compound & space group & system & method & result \\
\hline
AgGaSSe & I212121 & - & PET-OMat-S (machine-learned potential) & heat of formation -0.5 eV atom⁻¹ \\
Sr3Ti2ZrO9 & #164 & -2.4% biaxial strain in the (0001) plane & GW (G₀W₀@HSE06) & computed electronic band gap 4.2 eV \\